With HSE06 (relaxed in HSE06) + transition-state theory with r²SCAN prefactors, we obtain for H interstitial in an amorphous In-Zn mixed oxide (In:Zn = 1:2 by moles of metal) (mean value over samples) (remark: a learned potential made the glass; the activation energy is too high, to judge by measurements) an activation energy of the defect's diffusivity (charge +1, 100 to 400 °C) of 1.26 eV. Calculations on oxygen at an interstitial site in β-silicon nitride (most stable configuration of each charge state) with DD-r²SCAN (remark: the supercell may bias an open shell's anisotropy; not checked against measurements) yield a slope of the formation energy with tensile biaxial strain in the (001) plane (charge +1, Fermi level at the valence band top) of -397 meV/%, a slope of the formation energy with tensile strain under uniaxial stress along [100] (charge +1, Fermi level at the valence band top, minimum over orientations) of -176 meV/% and a slope of the formation energy with tensile strain under uniaxial stress along [100] (charge +1, Fermi level at the valence band top, maximum over orientations) of -47 meV/%. With r2SCAN, we obtain for cleavage fracture on (01-12) planes in silicon carbide (SiC) (P6_3mc) (4H phase, two C-terminated surfaces formed by splitting a single atomic layer between them) (remark: this cut was chosen for its relaxed work, and a flat one may break fewer bonds) a rigid separation energy (at a rigid opening of 0.15 Å) of 0.298 J/m², a rigid separation energy (at a rigid opening of 0.3 Å) of 1.038 J/m², a rigid separation energy (at a rigid opening of 0.45 Å) of 2.035 J/m², a rigid separation energy (at a rigid opening of 0.6 Å) of 3.155 J/m², a rigid separation energy (at a rigid opening of 0.68 Å) of 3.769 J/m² and a rigid separation energy (at a rigid opening of 0.8 Å) of 4.680 J/m². Calculations on the tetragonal P42/nmc phase of ZrO2 with Sc on 6.25% of the cation sublattice, 1.56% of O sites vacant for charge compensation and a further 3.12% vacant without compensation (relaxed lattice parameters and positions (zero stress), one Zr30Sc2O61 SQS, no configurational averaging) with PBEsol (remark: the same calculation in r2SCAN+rVV10 missed its lab check) yield a mean static permittivity (at fixed strain) of 45.2, a lowest principal static permittivity (at fixed strain) of 21.8, a middle principal static permittivity (at fixed strain) of 53.1 and a highest principal static permittivity (at fixed strain) of 60.8. Calculations on the Σ11 (110) twist grain boundary in bcc Mo with r2SCAN yield a radius of the largest interstitial hole, to the nearest nucleus of 2.00 Å. Calculations on yttrium replacing hafnium in hafnium silicate (HfSiO4) (I4_1/amd) (most stable configuration of each charge state) with HSE06 (remark: the supercell may bias an open shell's anisotropy; not checked against measurements) yield a slope of the formation energy with tensile biaxial strain in the (001) plane (charge 0) of -159 meV/%, a slope of the formation energy with tensile strain under uniaxial stress along [100] (charge 0, minimum over orientations) of -79 meV/% and a slope of the formation energy with tensile strain under uniaxial stress along [100] (charge 0, maximum over orientations) of -71 meV/%. With DD-PBE0 on r²SCAN geometries, we obtain for an extra Fe atom in amorphous SiO2 (Fermi level at mid-gap) (remark: not checked against measurements; a learned potential made the glass) a most stable charge state of 2 e. With r²SCAN+SOC + Boltzmann transport with a constant mean free path, we obtain for Cu4 Rb1 S3 (P4/mmm) (geometry optimized at the r²SCAN level) (remark: not checked against measurements) a transverse orbital magnetoresistance Δρ/ρ (averaged over three axes, with field times mean free path at 100 T nm) of 0.60 %, a transverse orbital magnetoresistance Δρ/ρ (averaged over three axes, with field times mean free path at 1000 T nm) of 24 %, a longitudinal orbital magnetoresistance Δρ/ρ (averaged over three axes, with field times mean free path at 100 T nm) of 0.10 % and a longitudinal orbital magnetoresistance Δρ/ρ (averaged over three axes, with field times mean free path at 1000 T nm) of 1.8 %. With B2GP-PLYP-D3(BJ)//ωB97X-D3(BJ), we obtain for the reaction CHF=CH(g) → C2H2(g) + F(g) (parent molecule: 2-fluorovinyl radical) (remark: not checked against measurements) a bond dissociation energy at 0 K of 1.86 eV. Calculations on a surface Al atom (bonded to 5 O, and to I of the adsorbate; 2.0 Å below the adsorbate-free surface's top heavy atom) beside intact adsorbed HfI4 on a-Al2O3 (7.2 OH/nm²) (coverage 0.90 × 10¹⁴ cm⁻²) with r²SCAN+rVV10 (remark: one small patch, and a learned potential made the glass; the surface is metastable, as it has a lower form; a bond of the surface opens) yield a shortest bond length Al-O of 1.84 Å, a longest bond length Al-O of 2.03 Å and a bond length Al-I (to the adsorbate) of 2.81 Å. Calculations on BF2* on Ir(211) with rev-vdW-DF2 (remark: this method missed its lab check) yield a formation energy (against HF(g), BH3(g) and H2(g)) of -3.95 eV. Calculations on the SiI3CH2CHCH2* fragmentation step giving CH2CHCH2* + SiI3* on a NiSi(111) slab with an Ni/Si mixed termination with harmonic transition-state theory on r²SCAN+rVV10//rev-vdW-DF2 (remark: the same calculation in rev-vdW-DF2 missed its lab check on barriers) yield a log10 of the forward rate constant in s⁻¹ (200 °C) of -1.8, a log10 of the forward rate constant in s⁻¹ (300 °C) of 1.0, a log10 of the forward rate constant in s⁻¹ (400 °C) of 3.0, a log10 of the backward rate constant in s⁻¹ (300 °C, per site at unit coverages) of -13.0 and a log10 of the reaction probability per collision from the gas (300 °C) of -0.8. With HSE06 ΔSCF, we obtain for a Zn atom (bonded to 5 O at 1.98 to 2.25 Å; 6.8 Å into the amorphous InGaZnO4 from the interface) in a stack of non-crystalline HfO2 layer over a non-crystalline InGaZnO4 underlayer (remark: atoms' shifts narrowly missed their lab check; one small model of the interface) a core-level Zn 2p binding-energy shift (relative to the mean line inside the amorphous InGaZnO4) of 0.02 eV. Calculations on a rutile cell of 8 TiO2 formula units with 1 Ti replaced with Mg and 1 O atom removed ((110) epilayer, -2% biaxial strain, most stable atomic arrangement identified, sp. gr. Cm) with HSE06 on r²SCAN+rVV10 geometries (remark: not checked against measurements; for one orientation of the dopants) yield a calculated band gap of 3.89 eV. With r2SCAN, we obtain for an O atom (bonded to 2 In and 1 Ga; 2.96 Å from the defect) at interstitial H (charge -1; as a hydroxyl; nearest metals In at 2.6 Å, Ga at 2.6 Å, In at 2.8 Å, In at 2.8 Å and In at 3.1 Å) in amorphous indium gallium oxide with an atomic In:Ga ratio of 3:1 (remark: not checked against measurements; a learned potential made the glass; it may ionize in a larger cell; metals trap two of the electrons, and in HSE06 such forms are almost never as stable as charge +1; includes a lasting rearrangement of the glass; without the cell's charged background, about 0.2 eV higher per unit of positive charge; with the core hole its sign may differ) an initial-state O 1s binding-energy shift (relative to its element's mean in the defect-free film) of -0.12 eV and an initial-state O 1s binding-energy shift (relative to the same atom without the defect) of 0.77 eV. With HSE06, we obtain for nitrogen replacing oxygen in HZO (HfZrO4) (Pc) (polar orthorhombic phase, Hf and Zr in alternate (001) planes, charge +2, spin 1/2, on the O site with 2 Hf and 1 Zr at a mean 2.11 Å, about C1 symmetry, nucleus: O with 2 Zr at 2.05 to 2.16 Å and 1 Hf at 2.10 Å, 2.57 Å from the atom with the most spin) an isotropic ¹⁷O hyperfine coupling a of -9.87 MHz, an axial ¹⁷O hyperfine coupling b (A∥ = a + 2b) of -5.54 MHz, a quadrupole coupling eQVzz/h of ¹⁷O of 1.77 MHz, a field-gradient asymmetry η of 0.16, a net spin on the atom (in its Voronoi cell) of 0.032 electrons and a net s spin on the atom (in its PAW sphere) of 0.001 electrons. With DD-r²SCAN + one-dimensional multiphonon theory with HSE06 coupling, we obtain for mercury replacing hafnium in m-hafnia (overall spin moment 0 μB when the defect charge is +2, 1 μB when it is +1) (remark: the host also self-traps holes; such values missed their lab check badly, and real capture can be far faster) a direct multiphonon capture cross-section at 300 K (hole capture at charge +1) of 6.7e-18 cm². Calculations on ZB AlN containing 16.7% zinc and 8.33% tantalum (cation basis) (relaxed lattice parameters and positions (zero stress), one Al36Zn8Ta4N48 SQS, no configurational averaging) with r2SCAN (remark: not checked against measurements) yield an energy relative to the wurtzite phase of 90.4 meV per formula unit. Calculations on gaseous WO2S (name: dioxosulfidotungsten) with ωB97M-V//ωB97X-D3(BJ) yield a change in the cation's energy on relaxing from the neutral's geometry of -0.27 eV and a change in the anion's energy on relaxing from the neutral's geometry of -0.33 eV. Calculations on the gas-phase conversion of SiCl(CH3)3 to CH3Si(CH3)2SiH3 via silylation by SiH4 with release of HCl with ωB97M-V//ωB97X-D3(BJ) yield a Eckart tunneling factor at the highest transition state (100 °C) of 1.2, a Eckart tunneling factor at the highest transition state (200 °C) of 1.1, a Eckart tunneling factor at the highest transition state (300 °C) of 1.1 and a Eckart tunneling factor at the highest transition state (400 °C) of 1.1. With r²SCAN+rVV10, we obtain for the initially bare amorphous InGaZnO4 surface at an adsorbed HCl coverage of 6.0 nm⁻² (1.16 nm² supercell) (remark: a rebuilt layer, which a real surface needn't reach; one patch of a glass that a learned potential made) a mean Bader charge (added H bonded to 1 O) of 0.62 e and a mean H-O bond length (added H bonded to 1 O) of 0.983 Å. Calculations on cubic trivanadium silicide with r²SCAN+rVV10//rev-vdW-DF2 yield a harmonic enthalpy of formation at 298 K of -0.521 eV/atom. With transition-state theory on optB88-vdW//r²SCAN+rVV10, we obtain for B2H6 adsorbed on Si(100)-(2×1):Cl with one Cl per dimer atom (surface cell area 1.18 nm²) (remark: not checked against measurements) a log10 of the rate constant of molecular desorption in s⁻¹ (150 °C) of 12.4, a log10 of the rate constant of molecular desorption in s⁻¹ (250 °C) of 12.8, a log10 of the rate constant of molecular desorption in s⁻¹ (350 °C) of 13.0 and a log10 of the rate constant of molecular desorption in s⁻¹ (450 °C) of 13.1. Calculations on wurtzite AlN containing 16.7 at.% boron relative to total cations (biaxially strained (+1%) (0001) film, single Al40B8N48 SQS, coherent polarization reversal through the layered hexagonal phase) with LDA yield a spontaneous polarization (half the charge switched along c) of 139.6 μC/cm².